Calculated properties

HgCd4O5 (C2/m), electrons in the conduction band / r2SCAN + spin-orbit coupling (remark: The undoped crystal's own electrons and holes change the coefficient by 10 μV/K or more up to 10²⁰ per cm³ at 300 K, up to 10²⁰ at 600 K and up to 10²⁰ at 900 K, and the second set's often at heavier doping and lower temperature too. Those values, of which some even have their sign reversed, hang on the overlap, and on giving electrons and holes the same relaxation time. r2SCAN can close a real gap) / thermopower at 900 K for a doping level of 1e+18 cm⁻³: 17 μV/K / thermopower at 900 K for a doping level of 1e+19 cm⁻³: 16 μV/K / thermopower at 900 K for a doping level of 1e+20 cm⁻³: -3 μV/K
InP3O9 (Cc), p-type conduction / r2SCAN + spin-orbit coupling (remark: The holes are so heavy that they may hop rather than move in bands, which the calculation assumes) / thermopower at 900 K for a doping level of 1e+18 cm⁻³: 837 μV/K / thermopower at 900 K for a doping level of 1e+19 cm⁻³: 639 μV/K / thermopower at 900 K for a doping level of 1e+20 cm⁻³: 441 μV/K / thermopower at 900 K for a doping level of 1e+21 cm⁻³: 243 μV/K
SrGaAsO (P63mc), p-type conduction / r2SCAN + spin-orbit coupling / thermopower at 900 K for a doping level of 1e+18 cm⁻³: 620 μV/K / thermopower at 900 K for a doping level of 1e+19 cm⁻³: 424 μV/K / thermopower at 900 K for a doping level of 1e+20 cm⁻³: 245 μV/K / thermopower at 900 K for a doping level of 1e+21 cm⁻³: 102 μV/K
KSbB2O6 (Cc), electrons in the conduction band / r2SCAN + spin-orbit coupling / thermopower at 900 K for a doping level of 1e+18 cm⁻³: -584 μV/K / thermopower at 900 K for a doping level of 1e+19 cm⁻³: -386 μV/K / thermopower at 900 K for a doping level of 1e+20 cm⁻³: -198 μV/K / thermopower at 900 K for a doping level of 1e+21 cm⁻³: -66 μV/K
KBaPO4 (Pnma), p-type conduction / HSE06 + spin-orbit coupling (remark: The holes are so heavy that they may hop rather than move in bands, which the calculation assumes) / thermopower at 900 K for a doping level of 1e+18 cm⁻³: 860 μV/K / thermopower at 900 K for a doping level of 1e+19 cm⁻³: 661 μV/K / thermopower at 900 K for a doping level of 1e+20 cm⁻³: 463 μV/K / thermopower at 900 K for a doping level of 1e+21 cm⁻³: 264 μV/K
Cd2Sn2Sb3P (C2), electrons in the conduction band / HSE06 + spin-orbit coupling / thermopower at 900 K for a doping level of 1e+18 cm⁻³: -157 μV/K / thermopower at 900 K for a doping level of 1e+19 cm⁻³: -144 μV/K
BaAg2SiTe3Se (P1), p-type conduction / HSE06 + spin-orbit coupling / thermopower at 900 K for a doping level of 1e+18 cm⁻³: 242 μV/K / thermopower at 900 K for a doping level of 1e+19 cm⁻³: 291 μV/K / thermopower at 900 K for a doping level of 1e+20 cm⁻³: 126 μV/K
rhombohedral LaGaO3, p-type conduction / r2SCAN + spin-orbit coupling / thermopower at 900 K for a doping level of 1e+18 cm⁻³: 870 μV/K / thermopower at 900 K for a doping level of 1e+19 cm⁻³: 672 μV/K / thermopower at 900 K for a doping level of 1e+20 cm⁻³: 474 μV/K / thermopower at 900 K for a doping level of 1e+21 cm⁻³: 277 μV/K
YAg3P2S8 (C2/c), electrons in the conduction band / HSE06 + spin-orbit coupling / thermopower at 900 K for a doping level of 1e+18 cm⁻³: -700 μV/K / thermopower at 900 K for a doping level of 1e+19 cm⁻³: -502 μV/K / thermopower at 900 K for a doping level of 1e+20 cm⁻³: -305 μV/K / thermopower at 900 K for a doping level of 1e+21 cm⁻³: -114 μV/K
cubic perovskite CsCdCl3, p-type conduction / HSE06 + spin-orbit coupling / thermopower at 900 K for a doping level of 1e+18 cm⁻³: 748 μV/K / thermopower at 900 K for a doping level of 1e+19 cm⁻³: 550 μV/K / thermopower at 900 K for a doping level of 1e+20 cm⁻³: 351 μV/K / thermopower at 900 K for a doping level of 1e+21 cm⁻³: 158 μV/K
beta-Ga2O3 (C2/m), p-type conduction / HSE06 + spin-orbit coupling / thermopower at 900 K for a doping level of 1e+18 cm⁻³: 846 μV/K / thermopower at 900 K for a doping level of 1e+19 cm⁻³: 648 μV/K / thermopower at 900 K for a doping level of 1e+20 cm⁻³: 449 μV/K / thermopower at 900 K for a doping level of 1e+21 cm⁻³: 251 μV/K
In2Se2S (I41md), electrons in the conduction band / r2SCAN + spin-orbit coupling / thermopower at 900 K for a doping level of 1e+18 cm⁻³: -466 μV/K / thermopower at 900 K for a doping level of 1e+19 cm⁻³: -272 μV/K / thermopower at 900 K for a doping level of 1e+20 cm⁻³: -110 μV/K
Mg4TeSe2S (P-4m2), electrons / r2SCAN + spin-orbit coupling / thermopower at 900 K for a doping level of 1e+18 cm⁻³: -464 μV/K / thermopower at 900 K for a doping level of 1e+19 cm⁻³: -271 μV/K / thermopower at 900 K for a doping level of 1e+20 cm⁻³: -123 μV/K
Na2S2O8 (P-1), electrons in the conduction band / HSE06 + spin-orbit coupling (remark: The electrons are so heavy that they may hop rather than move in bands, which the calculation assumes) / thermopower at 900 K for a doping level of 1e+18 cm⁻³: -802 μV/K / thermopower at 900 K for a doping level of 1e+19 cm⁻³: -604 μV/K / thermopower at 900 K for a doping level of 1e+20 cm⁻³: -405 μV/K / thermopower at 900 K for a doping level of 1e+21 cm⁻³: -202 μV/K
LiBa2GaS4 (P21/m), p-type conduction / r2SCAN + spin-orbit coupling / thermopower at 900 K for a doping level of 1e+18 cm⁻³: 685 μV/K / thermopower at 900 K for a doping level of 1e+19 cm⁻³: 487 μV/K / thermopower at 900 K for a doping level of 1e+20 cm⁻³: 291 μV/K / thermopower at 900 K for a doping level of 1e+21 cm⁻³: 113 μV/K
NaAuO2 (Cmcm), electrons in the conduction band / r2SCAN + spin-orbit coupling / thermopower at 900 K for a doping level of 1e+18 cm⁻³: -716 μV/K / thermopower at 900 K for a doping level of 1e+19 cm⁻³: -519 μV/K / thermopower at 900 K for a doping level of 1e+20 cm⁻³: -323 μV/K / thermopower at 900 K for a doping level of 1e+21 cm⁻³: -149 μV/K